Computed values

Ru-Ni-Pd-Al compound Ru4NiPdAl4 (space group No. 38), -1% uniaxial strain along [001] / MACE-MPA-0 (machine-learned potential) / E_strained − E_unstrained 0.585 meV per atom / uniaxial stress (tension positive) -1.390 GPa
calcium aluminum carbide CaAl2C2 (space group No. 164), -2.4% biaxial strain in the (0001) plane / DFT (PBEsol) / E_strained − E_unstrained 17.59 meV per atom / average of the two in-plane principal stresses (tension taken as positive) -9.425 GPa
As2SSe2 (space group No. 166), -1.5% biaxial strain in the (0001) plane / r2SCAN+D3(BJ) / E_strained − E_unstrained 4.682 meV per atom / average of the two in-plane principal stresses (tension taken as positive) -2.278 GPa
Ga4CdP4Se (space group No. 160), +5.4% shear strain between [1-100] and [11-20] / CHGNet 0.3.0+D3(BJ) (machine-learned potential) / E_strained − E_unstrained 2.363 meV per atom / σ_shear 0.587 GPa
CoSb2-type iridium pernitride, +1.5% uniaxial strain along [100] / GAM / E_strained − E_unstrained 3.422 meV per atom / uniaxial stress (tension positive) 7.984 GPa
Cs2SeI4 (space group No. 139), +3% biaxial strain in the (001) plane, other dimensions held / r2SCAN+D4 / E_strained − E_unstrained 4.836 meV per atom / average of the two in-plane principal stresses (tension taken as positive) 0.463 GPa
lead magnesium tin telluride Pb2MgSnTe4 (space group No. 160), -2% biaxial strain in the (11-20) plane / DFT (PBEsol) / E_strained − E_unstrained 6.741 meV per atom / average of the two in-plane principal stresses (tension taken as positive) -1.797 GPa
tetradymite-type Sb2SeTe2 (space group R-3m), +6.75% shear strain between [1-100] and [0001] / rVV10 / E_strained − E_unstrained 7.427 meV per atom / σ_shear 0.842 GPa